{"compound": "C14 Laves phase HfMn2", "method": "GGA-PBE", "magnetic moment per atom [μ_B/atom]": 0.39}
{"compound": "AgAlS2", "space_group": "P3m1", "method": "r²SCAN", "incompressibility [GPa]": 84}
{"compound": "VBrF", "space_group": "I4_1md, #109", "method": "r²SCAN+U", "calculated smallest direct band-gap energy Eg,dir [eV]": 2.98}
{"compound": "Lu2VRe2Si4", "space_group": "P2_1/c, #14", "method": "GGA-PBE", "cell volume per atom [A^3/atom]": 15.8}
{"compound": "ReMn6Ir6", "space_group": "P4/mmm", "method": "r²SCAN", "ρ_calc [g/cm³]": 15.41, "E_hull (compound itself excluded from the hull) [meV atom⁻¹]": 34, "cohesive energy [eV per atom]": 5.77, "total density of states (TDOS) at EF [per eV per atom]": 0.49}
{"compound": "zeta-Ta4C3", "space_group": "R-3m", "method": "r²SCAN", "ρ_calc [g/cm³]": 14.68, "E_hull (compound itself excluded from the hull) [meV atom⁻¹]": -3, "cohesive energy [eV per atom]": 8.53, "total density of states (TDOS) at EF [per eV per atom]": 0.20}
{"compound": "Ag2RaSnS4", "space_group": "I-42m", "method": "r²SCAN", "cell volume per atom [A^3/atom]": 25.9}
{"compound": "Y2InAs", "space_group": "Pmmn, #59", "method": "r²SCAN", "ρ_calc [g/cm³]": 5.77, "E_hull (compound itself excluded from the hull) [meV atom⁻¹]": 32, "cohesive energy [eV per atom]": 4.56, "total density of states (TDOS) at EF [per eV per atom]": 0.39}
{"compound": "Fe5CoP2", "space_group": "C2, #5", "method": "GGA-PBE", "calculated electronic band gap [eV]": 0.00}
{"compound": "Rb2LiCrF6", "space_group": "Fm-3m, #225", "method": "r²SCAN+U", "ρ_calc [g/cm³]": 4.20, "E_hull (compound itself excluded from the hull) [meV atom⁻¹]": 7}
{"compound": "GdWMoB6", "space_group": "Pmma, #51", "method": "r²SCAN", "incompressibility [GPa]": 248}
{"compound": "Ru7B3", "space_group": "P6_3mc, #186", "method": "r²SCAN", "calculated electronic band gap [eV]": 0.00, "observed": "band gap 0 eV (a metal, no gap)"}
{"compound": "Fe6GaAs", "space_group": "P4/mmm, #123", "method": "GGA-PBE", "ΔEf [eV per atom]": -0.07}
{"compound": "Mn4Fe5Co", "space_group": "P4/nmm", "method": "r²SCAN", "ΔEf [eV per atom]": -0.01}
{"compound": "LuCuS2", "space_group": "Pnma", "method": "r²SCAN", "incompressibility [GPa]": 80}
{"compound": "CoZnGe", "space_group": "Cmce, #64", "method": "r²SCAN", "ΔEf [eV per atom]": 0.18}